Within r2SCAN on HSE06 geometries, a Mg_Al center in theta-Al2O3 (charge 0, spin 1/2, on the Al site with 6 O at a mean 1.93 Å, about C1 symmetry, nucleus: O with 2 Al at 1.83 to 1.96 Å and 1 Mg at 2.12 Å, with the most spin) (remark: HSE06, which gave the structure, may spread the hole too far) is found to have a ¹⁷O quadrupolar coupling constant C_Q of -9.23 MHz and a local spin population from Voronoi analysis of 0.581 electrons.